Computed values

Experimentally, CaSe (NaCl type, Fm-3m) at ambient pressure has a band gap of 3.85 eV (single crystal, 2 K, indirect, X conduction band to Gamma valence band). According to MS2, rock-salt CaSe (at 2 GPa) has a theoretical E_gap of 2.44 eV.